[MACE-MPA-0 (machine-learned potential)] GaAl₄Sb₅ [R3m], (112̄0) surface plane, slab thickness = 6.5 Å: surface energy = 0.48 J/m²